r2SCAN, of the electrons alone, at long wavelengths predicts that Mg2ZnP2 in P3m1, No. 156 has a n_max − n_min of 0.073 and a RI of 3.048.
r2SCANh, of the electrons alone, at long wavelengths predicts that KBi(IO3)3(OH) in P-1, No. 2 has a n_max − n_min of 0.144 and a RI of 1.927.
HSE06, of the electrons alone, at long wavelengths gives SbBO3 in Pc, No. 7 a n_max − n_min of 0.264 and a RI of 1.714.
HSE06, on the structure from r2SCAN+U, of the electrons alone, at long wavelengths gives Bi17W3O33 in P1, No. 1 a n_max − n_min of 0.203 and a RI of 2.419.